DFT results

In$_3$Te$_4$ (R$\bar{3}$m)
functional: SG4
N(E) within ~0.4 eV of E$_F$: 0.263 states/eV per atom